We ran DFT-r2SCAN on KNaSmNbO$_{5}$ [P4/nmm] and found that its free energy of the step from OH to O is 3.08 eV, its free energy of adsorbed OH is 1.23 eV and its distance from 1.6 eV of the free energy of the step from OH to O is 1.48 eV.
When AlTaO$_{4}$ [I4$_{1}$md] is calculated with DFT-r2SCAN, the free energy of the step from OH to O is 1.79 eV and the free energy of adsorbed OH is 1.56 eV.